CuMnCrO4 in P4122, no. 91 / r2SCAN+U / net magnetic moment: 0.86 μB/atom
InAlAs2 in R3m, no. 160 / r2SCAN+rVV10 / net magnetic moment: 0.00 μB/atom
AgCu2TaTe2S2 in P2, no. 3 / r²SCAN / net magnetic moment: 0.00 μB/atom
RhPd3ZnIn3 in Fd-3m / r2SCAN+rVV10 / net magnetic moment: 0.00 μB/atom
PbNdMgTaO6 in R3, no. 146 / r²SCAN (remark: 4f moments left out) / net magnetic moment: 0.00 μB/atom
rutile titanium(IV) oxide / r2SCAN+U / net magnetic moment: 0.00 μB/atom
Zr2Ru9AlC3 in Pmmm / r²SCAN / net magnetic moment: 0.00 μB/atom
V3Mn4Al in Im-3m / r²SCAN / net magnetic moment: 0.50 μB/atom
CsMo2O4F5 in C2/c, no. 15 / HSE06+D3 / net magnetic moment: 0.00 μB/atom
Sc2ZrGa in Pnma, no. 62 / r²SCAN / net magnetic moment: 0.00 μB/atom
Na2ZnNiO4 in P4122, no. 91 / r²SCAN / net magnetic moment: 0.00 μB/atom
Ca6N2Te3 in R-3c, no. 167 / r2SCAN+rVV10 / net magnetic moment: 0.00 μB/atom
Ni3Be2 in P4/mmm, no. 123 / PBEsol / net magnetic moment: 0.00 μB/atom
Y7Ir6 in I4/mmm, no. 139 / r²SCAN / net magnetic moment: 0.00 μB/atom
Ge3SiO8 in P21/c / HSEsol / net magnetic moment: 0.00 μB/atom
PdBi3 in C2/c, no. 15 / r²SCAN / net magnetic moment: 0.00 μB/atom
Ti3Mo4PtB8 in Pmmm, no. 47 / r²SCAN / net magnetic moment: 0.00 μB/atom
V3Mo3Te2Se10 in P31m / r²SCAN (remark: the magnetic order is undecided) / net magnetic moment: 0.18 μB/atom
Mg13NbV6F40 in Pmmm, no. 47 / r2SCAN+U (remark: the magnetic order is undecided) / net magnetic moment: 0.05 μB/atom
MgTaNbO6 in P-421m / r²SCAN / net magnetic moment: 0.00 μB/atom
YHfTe4 in P2/m, no. 10 / r2SCAN+rVV10 / net magnetic moment: 0.00 μB/atom
Mn2TaSe6 in C2/m, no. 12 / r2SCAN+rVV10 / net magnetic moment: 0.76 μB/atom
Ca4Y2WO8F4 in P-1, no. 2 / r2SCAN+rVV10 / net magnetic moment: 0.00 μB/atom
SmCu(CN2)2 in Pbcn, no. 60 / r²SCAN (remark: 4f moments left out) / net magnetic moment: 0.00 μB/atom